Simulation summary

When Pd_3/CH3–Si(111) (one CH3 on each top-layer Si atom) (most stable cluster geometry obtained, surface reaction not included) is calculated with GGA-PBEsol (remark: the same calculation in r2SCAN+rVV10 missed its lab check; may include a change of the surface itself; an atom lies within the surface; includes the cost of raising sunken adatoms to the surface; a much lower form may have been missed; rests on an intact structure that is metastable against reacting with the surface), the E_detach (one atom to an isolated adatom) is -1.61 eV.